Simulation summary

Task: estimate the TM result for Ni4Ta3 [I4/mmm] (uniaxial strain ε = -2% along [100]).
Answer: D(E) averaged from about 0.2 eV below to about 0.2 eV above EF 0.508 states/eV per atom

Measurements on Al2O3 (phase not stated) find a band gap of 8.8 eV (approximate).
Task: estimate the HSE06 result for aluminum oxide [Pna2_1].
Answer: computed band gap 7.03 eV